- single O vacancy near where noncrystalline Al₂O₃ meets the (001) face of SnO, distance to interface 2 = 4.9 Å, in a-Al₂O₃, Al coordination number 3: HSE06+D3(BJ) (remark: one site in one model; one charge is only metastable; this method missed its lab check) transition level above valence band of SnO (+1/0) -0.33 eV, transition level below conduction band of SnO (+1/0) 0.57 eV, transition level above valence band of amorphous Al2O3 (+1/0) 3.03 eV, transition level below conduction band of amorphous Al2O3 (+1/0) 2.40 eV